DFT results

HfO2 (amorphous) on MoS2 (monolayer), O atom (bonded to 4 Hf at 2.06 to 2.44 Å; 4.2 Å from the defect's centre; 4.0 Å into the amorphous HfO2 from the interface) at an O vacancy (charge +2; 6.1 Å into the amorphous HfO2 from the interface) in a stack
functional: HSE06 on HSE06+D3(BJ) geometries
remark: one small model of the interface; includes a wider rearrangement of the stack
IAO-derived net atomic charge q(O) in the ground state: -0.75 e

isolated Ga⁰–Te⁰ atom pair, lowest state found, head-on (180° c.m. scattering), c.m. energies
functional: scalar-relativistic ωB97M-V
remark: not checked against measurements
closest-approach distance at 1000 eV: 0.648 angstrom
closest-approach distance at 3000 eV: 0.4625 angstrom

amorphous Si3N4 with 4.3 NH2 and 4.3 NH per nm², reaction Ru(dmbd)(CO)3 → Ru(dmbd)(CO)2* + CO (Ru(dmbd)(CO)3 = tricarbonyl(2,3-dimethylbutadiene)ruthenium) at a full inhibitor layer of acetic acid (bound by AcOH + NH2* → C2H3O2* + NH3; 4.3 per nm²), 1.16 nm² cell, gas at 10 Pa
functional: transition-state theory on HSE06-D3(BJ)//r²SCAN+rVV10
remark: not checked against measurements; a spectator ligand has slipped on or left its metal; its edge-sharing tetrahedra may be unusually reactive; one patch of a glass that a learned potential made; the slab has a lower form; with estimated vibrations
base-10 logarithm of the unimolecular rate constant from the adsorbed state in s⁻¹ at 250 °C: -11.7

bare a-InGaZnO4, F atom (bonded to Ga of the surface; F-surface Ga 1.76 Å) of reacted XeF2 (split into Xe (on Zn) and 2 × F (on Ga)), coverage = 0.86/nm2
functional: PBEsol ΔSCF on r²SCAN+rVV10 geometries
remark: not checked against measurements; one small patch, and a learned potential made the glass; other products may be lower
F 1s core-level shift with respect to Xe-bound F in gaseous XeF2: -1.21 eV